Calculations on interstitial silicon adjacent to a substitutional aluminum atom in c-silicon (spin magnetic moments of 1 and 0 μB in charge states +2 and +1, respectively) with DD-r²SCAN (remark: it has rearranged away from the named sites; such values missed their lab check) yield a Franck–Condon energy EFC in final charge state +2, from the ground-state geometry of initial charge state +1 of 0.01 eV, a HR factor, q = +2, starting at the q = +1 geometry of 0.30, an accepting-mode phonon energy ħΩ for charge state +2, along the +2/+1 configuration coordinate of 34 meV, a Franck–Condon energy EFC in final charge state +1, from the ground-state geometry of initial charge state +2 of 0.01 eV, a HR factor, q = +1, starting at the q = +2 geometry of 0.30 and an accepting-mode phonon energy ħΩ for charge state +1, along the +2/+1 configuration coordinate of 33 meV. With r2SCAN, we obtain for Se-doped BAs (F-43m, 3.12% of As sites substituted, 1.1×10²¹ cm⁻³) (neutral dopants on a regular lattice, r2SCAN cell of the dopant-free crystal, SOC off) (remark: not checked against measurements) a Fermi energy measured from the bottom of the conduction band in the dopant-free host with as many added electrons and a uniform neutralizing background of 0.301 eV.